* Si(100)-(2×1) surface with one NH2 and one H per dimer and all NH2 groups aligned on one side of the row, reaction Si-H* + Hf(NEtMe)4 → Si-Hf(NEtMe)3* + HNEtMe (Hf(NEtMe)4 = tetrakis(ethylmethylamido)hafnium), A = 1.18 nm², P = 10 Pa: transition-state theory on HSE06-D3(BJ)//r2SCAN+rVV10 (remark: r2SCAN+rVV10 missed its lab check on sticking probabilities; a lower path may exist; crowded by its periodic images; with estimated vibrations) log10 of the net rate per site in s⁻¹, ignoring competing reactions (150 °C) -4.7, log10 of the net rate per site in s⁻¹, ignoring competing reactions (250 °C) -4.8, log10 of the net rate per site in s⁻¹, ignoring competing reactions (350 °C) -4.8, log10 of the net rate per site in s⁻¹, ignoring competing reactions (450 °C) -4.9
* hydroxylated wurtzite ZnO(0001) (5.6 bridging OH/nm²), reaction O-H* + Hf(NMe2)4 → O-Hf(NMe2)3* + HNMe2 (Hf(NMe2)4 = tetrakis(dimethylamido)hafnium) at a full inhibitor layer of (dimethylamino)trimethylsilane (bound by SiMe3(NMe2) + H* → SiC3H9* + C2H7N; 2.8 per nm²), less one molecule per cell,, A = 1.44 nm², P = 10 Pa: transition-state theory on optB88-vdW//r2SCAN+rVV10 (remark: not checked against measurements; other bonds change too; the polar slab has an unscreened field; with estimated vibrations) log10 of the net rate per site in s⁻¹, ignoring competing reactions (150 °C) 4.1, log10 of the net rate per site in s⁻¹, ignoring competing reactions (250 °C) 3.4, log10 of the net rate per site in s⁻¹, ignoring competing reactions (350 °C) 1.7
* clean TiN (100) facet, reaction [C3H4F3S]* + MoCl5 → Cl* + [C3H4F3S]MoCl4 at a full inhibitor layer of CF3C2H4SH (bound by CF3C2H4SH → C3H4SF3* + ½ H2; 5.6 per nm²), less one molecule per cell,, A = 1.78 nm², P = 10 Pa: transition-state theory on optB88-vdW//r2SCAN+rVV10 (remark: not checked against measurements; from a constrained structure, not a true saddle; in the adsorbed product the ligand only bridges to the surface; its electronic state is in doubt; other bonds change too; the top may be a constrained point on the way into the layer; with estimated vibrations) log10 of the net rate per site in s⁻¹, ignoring competing reactions (250 °C) -10.2, log10 of the net rate per site in s⁻¹, ignoring competing reactions (400 °C) -8.5, log10 of the net rate per site in s⁻¹, ignoring competing reactions (550 °C) -7.3
* (0001)-oriented β-Si3N4 surface functionalized with chlorine at 6.0 atoms/nm² and NH at 6.0 groups/nm², reaction Ru(tmm)(CO)3 → Ru(tmm)(CO)2* + CO (Ru(tmm)(CO)3 = tricarbonyl(trimethylenemethane)ruthenium), A = 1.50 nm², P = 10 Pa: transition-state theory on rev-vdW-DF2//r2SCAN+rVV10 (remark: this method missed its lab check on sticking probabilities) log10 of the net rate per site in s⁻¹, ignoring competing reactions (150 °C) -18.0, log10 of the net rate per site in s⁻¹, ignoring competing reactions (250 °C) -14.4, log10 of the net rate per site in s⁻¹, ignoring competing reactions (350 °C) -12.0, log10 of the net rate per site in s⁻¹, ignoring competing reactions (450 °C) -10.1
* clean W(110), reaction MoO2(acac)2 → C10H13MoO6* + H* (by C-H scission; MoO2(acac)2 = bis(acetylacetonato)dioxomolybdenum) at a full inhibitor layer of butanethiol (bound by BuSH → C4H9S* + ½ H2; 6.1 per nm²), A = 1.48 nm², P = 10 Pa: transition-state theory on r2SCAN+rVV10 (remark: not checked against measurements; from a constrained structure, not a true saddle; the final products' energy is unknown; with estimated vibrations) log10 of the net rate per site in s⁻¹, ignoring competing reactions (150 °C) -71.4, log10 of the net rate per site in s⁻¹, ignoring competing reactions (250 °C) -58.9, log10 of the net rate per site in s⁻¹, ignoring competing reactions (350 °C) -50.4
* clean Ru(0001), reaction CCTBA → C12H9Co2O6* + H* (by C-H scission; CCTBA = dicobalt hexacarbonyl tert-butylacetylene) at a full inhibitor layer of (dimethylamino)trimethylsilane (bound by SiMe3(NMe2) → SiC5H14N* + ½ H2; 1.9 per nm²), less one molecule per cell,, A = 1.57 nm², P = 10 Pa: transition-state theory on r2SCAN+rVV10 (remark: not checked against measurements; an unconfirmed saddle; with estimated vibrations) log10 of the net rate per site in s⁻¹, ignoring competing reactions (150 °C) 4.1, log10 of the net rate per site in s⁻¹, ignoring competing reactions (250 °C) 4.1, log10 of the net rate per site in s⁻¹, ignoring competing reactions (350 °C) 4.0
* a-MoO3 with 4.1 OH/nm² (Mo native oxide model), reaction C4H9S* + H2 → BuSH + H* at a full inhibitor layer of butanethiol (bound by BuSH + OH* → C4H9S* + H2O; 4.1 per nm²), A = 1.46 nm², P = 10 Pa: transition-state theory on rev-vdW-DF2//r2SCAN+rVV10 (remark: r2SCAN+rVV10 missed its lab check on layers' densities and losses; a lower path may exist; one patch of a glass that a learned potential made; the loss may only thin the layer) log10 of the net rate per site in s⁻¹, ignoring competing reactions (150 °C) -14.0, log10 of the net rate per site in s⁻¹, ignoring competing reactions (250 °C) -10.9, log10 of the net rate per site in s⁻¹, ignoring competing reactions (350 °C) -8.7, log10 of the net rate per site in s⁻¹, ignoring competing reactions (450 °C) -7.1
* amorphous WO3 with 4.1 OH per nm² (a model of tungsten's native oxide), carrying the product of O-H* + Ru(C6H6)(chd) → O-Ru(C6H6)(chd·H)*, reaction Ru(C6H6)(chd·H)* + H2 → Ru(chd·H)(H2)* + C6H6 (with the co-reactant's H-H bond parted), 1.46 nm² cell, gas at 10 Pa: transition-state theory on rev-vdW-DF2//r2SCAN+rVV10 (remark: not checked against measurements; a higher saddle may lie on the way; a lower path may exist; an unconfirmed saddle; one patch of a glass that a learned potential made; with estimated vibrations) log10 of the net rate per site in s⁻¹, ignoring competing reactions (150 °C) -0.2, log10 of the net rate per site in s⁻¹, ignoring competing reactions (250 °C) 0.7, log10 of the net rate per site in s⁻¹, ignoring competing reactions (350 °C) 1.3, log10 of the net rate per site in s⁻¹, ignoring competing reactions (450 °C) 1.7